Calculated properties

Within mBJ, InAlO3 (R32, #155) (remark: doubtful) is found to have a hole conductivity effective mass (directional harmonic mean) of 1.553 m₀.
fluorite CdF2 (Fm-3m, #225) (uniaxial [110] strain of -1.5%) was studied in r2SCAN (remark: doubtful), where its hole conductivity effective mass (directional harmonic mean) equals 2.710 m₀.
wurtzite AlSb (P63mc, #186) (+1% (11-20) biaxial strain) was studied in PBEsol, where its hole conductivity effective mass (directional harmonic mean) equals 0.202 m₀, its strain-induced change in total energy equals 1.946 meV atom⁻¹ and its mean in-plane normal stress in the tension-positive convention equals 1.082 GPa. In experiments on unstrained AlSb (zincblende, F-43m), the hole mass is 0.4 m_e (300 K).
Within WC, zinc-blende AlP (F-43m) (+1.6% biaxial strain in the (111) plane, other dimensions held) is found to have a hole conductivity effective mass (directional harmonic mean) of 0.335 m₀.
Within PBE, SiZrO4 (P21, #4) is found to have a hole conductivity effective mass (directional harmonic mean) of 1.741 m₀.
Within PBEsol, ScCu2GaO4 (P-3m1, #164) (+3% (0001) biaxial strain) is found to have a hole conductivity effective mass (directional harmonic mean) of 2.870 m₀, a strain-induced change in total energy of 14.41 meV atom⁻¹ and a mean in-plane normal stress in the tension-positive convention of 6.512 GPa.
Sc7InN8 (C2/m, #12) (uniaxial [010] strain of +0.75%) was studied in LDA, where its hole conductivity effective mass (directional harmonic mean) equals 0.368 m₀.
Within PBEsol, Sr2HfZrO6 (I4/m) (remark: doubtful) is found to have a hole conductivity effective mass (directional harmonic mean) of 2.432 m₀.
beta-Si3N4 (P63/m, #176) was studied in GFN1-xTB (tight binding), where its hole conductivity effective mass (directional harmonic mean) equals 1.701 m₀.
TiSi6C7 (R3m, #160) (uniaxial [0001] strain of -0.75%) was studied in PBEsol, where its hole conductivity effective mass (directional harmonic mean) equals 0.823 m₀, its strain-induced change in total energy equals 0.916 meV atom⁻¹ and its uniaxial normal stress (compression negative) equals -3.571 GPa.
Within PBEsol, a nanosheet of WSSe (uniaxially strained by +2% along a shortest lattice vector) is found to have a hole conductivity effective mass (directional harmonic mean) of 0.413 m₀, a strain-induced change in total energy of 4.445 meV atom⁻¹ and a 2D uniaxial stress σ (positive in tension) of 2.517 N/m.
Within mBJ, YLuAl2O6 (P-3m1, #164) (-0.8% (10-10) biaxial strain) is found to have a hole conductivity effective mass (directional harmonic mean) of 1.775 m₀.
Sc5InN6 (C2/m, #12) (+1.6% (001) biaxial strain) was studied in PBE, where its hole conductivity effective mass (directional harmonic mean) equals 0.533 m₀, its strain-induced change in total energy equals 6.569 meV atom⁻¹ and its mean in-plane normal stress in the tension-positive convention equals 5.536 GPa.
LiAgCl2 (R-3m) was studied in PBE, where its hole conductivity effective mass (directional harmonic mean) equals 1.083 m₀.
Within r2SCAN, Ga4AlAsPSb3 (Cm) is found to have a hole conductivity effective mass (directional harmonic mean) of 0.127 m₀.
Within LDA, GeSi5N8 (I-4, #82) (uniaxially strained by +1.5% along [110], zero transverse strain) (remark: doubtful) is found to have a hole conductivity effective mass (directional harmonic mean) of 1.259 m₀.
ScBa2TaO6 (P4/mmm) was studied in r2SCAN (remark: doubtful), where its hole conductivity effective mass (directional harmonic mean) equals 0.819 m₀.
Within r2SCAN, SnHfSi2O8 (Cm, #8) is found to have a hole conductivity effective mass (directional harmonic mean) of 2.120 m₀ and a total energy with respect to the Pm configuration with 22% unlike-atom pairs of -6.960 meV atom⁻¹.
ZrSiN2O (Cc, #9) was studied in r2SCAN (remark: doubtful), where its hole conductivity effective mass (directional harmonic mean) equals 2.028 m₀.
Within rSCAN, Lu2S3 (R-3c, #167) (uniaxial [11-20] strain of +2%) is found to have a hole conductivity effective mass (directional harmonic mean) of 0.523 m₀.
TiWO5 (Pm, #6) was studied in r2SCAN+rVV10, where its hole conductivity effective mass (directional harmonic mean) equals 1.929 m₀.
Cd2SnSiN4 (Pc, #7) (shear strain of +3% between the [010] and [001] directions) was studied in PBE, where its hole conductivity effective mass (directional harmonic mean) equals 0.419 m₀, its strain-induced change in total energy equals 2.783 meV atom⁻¹ and its shear component of the stress tensor equals 2.116 GPa.
Within rVV10, Ca2TiSnO6 (P4mm) is found to have a hole conductivity effective mass (directional harmonic mean) of 1.457 m₀.
Within PBE, Mg5ZnSe6 (R3, #146) is found to have a hole conductivity effective mass (directional harmonic mean) of 0.498 m₀, a G_VRH of 16.94 GPa, a VRH Young's modulus of 45.32 GPa, an elastic tensor component C11 of 70.88 GPa and an elastic tensor component C12 of 37.84 GPa.
Within PW91, a nanosheet of InS (biaxial in-plane strain ε = -0.5%) is found to have a hole conductivity effective mass (directional harmonic mean) of 0.591 m₀, a strain-induced change in total energy of 0.296 meV atom⁻¹ and a mean normal membrane stress (tension positive) of -0.179 N/m.
Within r2SCAN, La3AlO6 (Pm, #6) (remark: doubtful) is found to have a hole conductivity effective mass (directional harmonic mean) of 5.438 m₀.
Mg2GeSiN4 (Pc, #7) (uniaxial [100] strain of -1.6%) was studied in PBEsol, where its hole conductivity effective mass (directional harmonic mean) equals 1.481 m₀, its strain-induced change in total energy equals 2.283 meV atom⁻¹ and its uniaxial normal stress (compression negative) equals -3.900 GPa.
Zr3Sn3N8 (R-3m, #166) was studied in WC (remark: doubtful), where its hole conductivity effective mass (directional harmonic mean) equals 0.791 m₀.
Within r2SCAN, NbTi2VO8 (Cm, #8) (remark: doubtful) is found to have a hole conductivity effective mass (directional harmonic mean) of 6.686 m₀.
Within r2SCAN, CdScS2Cl (P2/m, #10) is found to have a hole conductivity effective mass (directional harmonic mean) of 0.552 m₀.
Within r2SCAN, LaYH2O4 (Pm, #6) is found to have a hole conductivity effective mass (directional harmonic mean) of 2.214 m₀.
Within LDA, Na2PdF6 (Fm-3m, #225) (remark: doubtful) is found to have a hole conductivity effective mass (directional harmonic mean) of 2.882 m₀.